dimer-reconstructed Si(100)-(2×1) surface with each dimer atom capped by one H, etch step (*Si)2(*SiH)SiH + HCl(g) → (*Si)2(*SiH)SiCl + H2(g) (HCl replacing H), 1.18 nm² cell | transition-state theory on RPBE//r2SCAN+rVV10 (remark: r2SCAN+rVV10 missed its lab check on barriers) | lg(r/s⁻¹) per free surface site at 25 °C, starting from the gas at a pressure of 1 Torr -22.9 | lg(r/s⁻¹) per free surface site at 250 °C, starting from the gas at a pressure of 1 Torr -11.6 | lg(r/s⁻¹) per free surface site at 600 °C, starting from the gas at a pressure of 1 Torr -5.5